r2SCAN+rVV10 gives Hf5Hg3C4 in P-3m1 a magnetization M of 0.00 μ_B/atom.

optB86b-vdW predicts that YCBr in C2/m, No. 12 has a magnetization M of 0.00 μ_B/atom.